DFT results

Sc8RuAg2 (C2/m) | r²SCAN | absorptive part of the interband relative permittivity at 3 eV: 12 | absorptive part of the interband relative permittivity at 5 eV: 4.8
NbV3Ga2 (C2/m) | r²SCAN | absorptive part of the interband relative permittivity at 3 eV: 20 | absorptive part of the interband relative permittivity at 5 eV: 11
Ca3HfNb3N8 (R-3m) | r²SCAN | absorptive part of the interband relative permittivity at 3 eV: 9.9 | absorptive part of the interband relative permittivity at 5 eV: 4.6
Ti3Nb3GeSi2 (P-62m) | r²SCAN | absorptive part of the interband relative permittivity at 3 eV: 14 | absorptive part of the interband relative permittivity at 5 eV: 9.7
Y6MgNi2 (Immm) | r²SCAN | absorptive part of the interband relative permittivity at 3 eV: 11 | absorptive part of the interband relative permittivity at 5 eV: 4.3
La6Si2AsI3 (C2/m) | r2SCAN+rVV10 | absorptive part of the interband relative permittivity at 3 eV: 9.7 | absorptive part of the interband relative permittivity at 5 eV: 5.5
V2Ni3Pt4 (C2/m) | r²SCAN | absorptive part of the interband relative permittivity at 3 eV: 19 | absorptive part of the interband relative permittivity at 5 eV: 6.5
Sr4SbP2 (I-42d) | r2SCAN+rVV10 | absorptive part of the interband relative permittivity at 0.5 eV: 22 | absorptive part of the interband relative permittivity at 0.75 eV: 8.8 | absorptive part of the interband relative permittivity at 1 eV: 7.1 | absorptive part of the interband relative permittivity at 1.25 eV: 2.8 | absorptive part of the interband relative permittivity at 1.5 eV: 1.1 | absorptive part of the interband relative permittivity at 2 eV: 0.19
LaNiPdGa (R3m) | r²SCAN | absorptive part of the interband relative permittivity at 3 eV: 9.8 | absorptive part of the interband relative permittivity at 5 eV: 5.9
Ta2NiB2 (Immm) | r²SCAN | absorptive part of the interband relative permittivity at 0.5 eV: 36 | absorptive part of the interband relative permittivity at 0.75 eV: 36 | absorptive part of the interband relative permittivity at 1 eV: 34 | absorptive part of the interband relative permittivity at 1.25 eV: 30 | absorptive part of the interband relative permittivity at 1.5 eV: 23 | absorptive part of the interband relative permittivity at 2 eV: 17
Ba2PdPtBi4 (Amm2) | r2SCAN+rVV10 | absorptive part of the interband relative permittivity at 0.5 eV: 50 | absorptive part of the interband relative permittivity at 0.75 eV: 37 | absorptive part of the interband relative permittivity at 1 eV: 23 | absorptive part of the interband relative permittivity at 1.25 eV: 19 | absorptive part of the interband relative permittivity at 1.5 eV: 17 | absorptive part of the interband relative permittivity at 2 eV: 12
Ba2Pd4AuSn3 (P-4m2) | r²SCAN | absorptive part of the interband relative permittivity at 0.5 eV: 63 | absorptive part of the interband relative permittivity at 0.75 eV: 53 | absorptive part of the interband relative permittivity at 1 eV: 25 | absorptive part of the interband relative permittivity at 1.25 eV: 20 | absorptive part of the interband relative permittivity at 1.5 eV: 14 | absorptive part of the interband relative permittivity at 2 eV: 9.2
IrPdSi2 (Pmc21) | r²SCAN | absorptive part of the interband relative permittivity at 0.5 eV: 13 | absorptive part of the interband relative permittivity at 0.75 eV: 20 | absorptive part of the interband relative permittivity at 1 eV: 11 | absorptive part of the interband relative permittivity at 1.25 eV: 10 | absorptive part of the interband relative permittivity at 1.5 eV: 15 | absorptive part of the interband relative permittivity at 2 eV: 16
La3Ir4Si4 (Immm) | r²SCAN | absorptive part of the interband relative permittivity at 0.5 eV: 45 | absorptive part of the interband relative permittivity at 0.75 eV: 37 | absorptive part of the interband relative permittivity at 1 eV: 44 | absorptive part of the interband relative permittivity at 1.25 eV: 28 | absorptive part of the interband relative permittivity at 1.5 eV: 19 | absorptive part of the interband relative permittivity at 2 eV: 15
Li2MgPd2ZnGa2 (P-4m2) | r²SCAN | absorptive part of the interband relative permittivity at 3 eV: 11 | absorptive part of the interband relative permittivity at 5 eV: 4.7
CaYPtSi3 (Imm2) | r²SCAN | absorptive part of the interband relative permittivity at 0.5 eV: 33 | absorptive part of the interband relative permittivity at 0.75 eV: 21 | absorptive part of the interband relative permittivity at 1 eV: 16 | absorptive part of the interband relative permittivity at 1.25 eV: 18 | absorptive part of the interband relative permittivity at 1.5 eV: 19 | absorptive part of the interband relative permittivity at 2 eV: 14
SrMgAgAl2 (Imm2) | r²SCAN | absorptive part of the interband relative permittivity at 0.5 eV: 36 | absorptive part of the interband relative permittivity at 0.75 eV: 22 | absorptive part of the interband relative permittivity at 1 eV: 17 | absorptive part of the interband relative permittivity at 1.25 eV: 23 | absorptive part of the interband relative permittivity at 1.5 eV: 22 | absorptive part of the interband relative permittivity at 2 eV: 23
TiZnGa2 (P4/mmm) | r²SCAN | absorptive part of the interband relative permittivity at 0.5 eV: 11 | absorptive part of the interband relative permittivity at 0.75 eV: 12 | absorptive part of the interband relative permittivity at 1 eV: 13 | absorptive part of the interband relative permittivity at 1.25 eV: 14 | absorptive part of the interband relative permittivity at 1.5 eV: 16 | absorptive part of the interband relative permittivity at 2 eV: 22
Sr2CuAu3Zn4 (P-4m2) | r²SCAN | absorptive part of the interband relative permittivity at 0.5 eV: 55 | absorptive part of the interband relative permittivity at 0.75 eV: 44 | absorptive part of the interband relative permittivity at 1 eV: 33 | absorptive part of the interband relative permittivity at 1.25 eV: 28 | absorptive part of the interband relative permittivity at 1.5 eV: 25 | absorptive part of the interband relative permittivity at 2 eV: 14
Sc3CoGa3Sn2 (P-62m) | r²SCAN | absorptive part of the interband relative permittivity at 0.5 eV: 13 | absorptive part of the interband relative permittivity at 0.75 eV: 10 | absorptive part of the interband relative permittivity at 1 eV: 15 | absorptive part of the interband relative permittivity at 1.25 eV: 21 | absorptive part of the interband relative permittivity at 1.5 eV: 31 | absorptive part of the interband relative permittivity at 2 eV: 22
Ca8MgAu2 (C2/m) | r²SCAN | absorptive part of the interband relative permittivity at 3 eV: 2.4 | absorptive part of the interband relative permittivity at 5 eV: 3.2
AgIn2 (I41/amd) | r²SCAN | absorptive part of the interband relative permittivity at 3 eV: 7.5 | absorptive part of the interband relative permittivity at 5 eV: 2.0
Zr10Ga6N (P-31m) | r²SCAN | absorptive part of the interband relative permittivity at 3 eV: 14 | absorptive part of the interband relative permittivity at 5 eV: 9.6
La2Ru3Ge5 (Ibam) | r²SCAN | absorptive part of the interband relative permittivity at 3 eV: 15 | absorptive part of the interband relative permittivity at 5 eV: 12
VCr2Si (P42/mmc) | r²SCAN | absorptive part of the interband relative permittivity at 0.5 eV: 45 | absorptive part of the interband relative permittivity at 0.75 eV: 37 | absorptive part of the interband relative permittivity at 1 eV: 52 | absorptive part of the interband relative permittivity at 1.25 eV: 46 | absorptive part of the interband relative permittivity at 1.5 eV: 47 | absorptive part of the interband relative permittivity at 2 eV: 39
D023 titanium trialuminide | r²SCAN | absorptive part of the interband relative permittivity at 0.5 eV: 20 | absorptive part of the interband relative permittivity at 0.75 eV: 27 | absorptive part of the interband relative permittivity at 1 eV: 32 | absorptive part of the interband relative permittivity at 1.25 eV: 26 | absorptive part of the interband relative permittivity at 1.5 eV: 29 | absorptive part of the interband relative permittivity at 2 eV: 28
Ca5Mg2Ni2 (Cmce) | r²SCAN | absorptive part of the interband relative permittivity at 3 eV: 6.4 | absorptive part of the interband relative permittivity at 5 eV: 1.7
SrAuIn5 (P4/mmm) | r²SCAN | absorptive part of the interband relative permittivity at 0.5 eV: 95 | absorptive part of the interband relative permittivity at 0.75 eV: 58 | absorptive part of the interband relative permittivity at 1 eV: 40 | absorptive part of the interband relative permittivity at 1.25 eV: 40 | absorptive part of the interband relative permittivity at 1.5 eV: 35 | absorptive part of the interband relative permittivity at 2 eV: 20
VW2Ir3 (Pmmm) | r²SCAN | absorptive part of the interband relative permittivity at 0.5 eV: 42 | absorptive part of the interband relative permittivity at 0.75 eV: 17 | absorptive part of the interband relative permittivity at 1 eV: 18 | absorptive part of the interband relative permittivity at 1.25 eV: 24 | absorptive part of the interband relative permittivity at 1.5 eV: 28 | absorptive part of the interband relative permittivity at 2 eV: 27
Ag6Zn5Al (Cmmm) | r²SCAN | absorptive part of the interband relative permittivity at 0.5 eV: 31 | absorptive part of the interband relative permittivity at 0.75 eV: 7.8 | absorptive part of the interband relative permittivity at 1 eV: 3.2 | absorptive part of the interband relative permittivity at 1.25 eV: 1.7 | absorptive part of the interband relative permittivity at 1.5 eV: 1.7 | absorptive part of the interband relative permittivity at 2 eV: 11
Ta4Mn5Al (P4/mmm) | r²SCAN | absorptive part of the interband relative permittivity at 0.5 eV: 47 | absorptive part of the interband relative permittivity at 0.75 eV: 36 | absorptive part of the interband relative permittivity at 1 eV: 32 | absorptive part of the interband relative permittivity at 1.25 eV: 27 | absorptive part of the interband relative permittivity at 1.5 eV: 30 | absorptive part of the interband relative permittivity at 2 eV: 29
CrB-type YbSi (Cmcm) | r²SCAN | absorptive part of the interband relative permittivity at 0.5 eV: 47 | absorptive part of the interband relative permittivity at 0.75 eV: 32 | absorptive part of the interband relative permittivity at 1 eV: 20 | absorptive part of the interband relative permittivity at 1.25 eV: 13 | absorptive part of the interband relative permittivity at 1.5 eV: 11 | absorptive part of the interband relative permittivity at 2 eV: 8.8